Formula & Case & Theory & Remark & Result \\
\hline
wurtzite-type ZnO with magnesium substituted on 50% of the cation sites & (0001) film, εxx = εyy = -2%, single SQS cell (Zn₂₄Mg₂₄O₄₈), single ferroelectric domain & DFT-PBEsol & the same calculation in r2SCAN+rVV10 missed its lab check & effective d33 of a film clamped by its substrate, along the film normal 5.29 pm/V \\
h-BN-like Al₀.₈₃Sc₀.₁₇N with 16.7% La substitution on the cation sublattice, layers constrained to be planar & 0 GPa, Al₃₂Sc₈La₈N₄₈ quasirandom supercell, single configuration & DFT-r2SCAN & the same calculation in HSE06 missed its lab check & theoretical band gap Eg (counting any defect levels) 1.77 eV \\